Calculated properties

crystal  symmetry  functional  result
Sr2Pt2Al  Fdd2, orthorhombic  r²SCAN  ε2^inter(3 eV) 6.7; ε2^inter(5 eV) 4.9
Hf2MnPt  P4/mmm, tetragonal  r²SCAN  ε2^inter(0.5 eV) 68; ε2^inter(0.75 eV) 44; ε2^inter(1 eV) 32; ε2^inter(1.25 eV) 24; ε2^inter(1.5 eV) 16; ε2^inter(2 eV) 14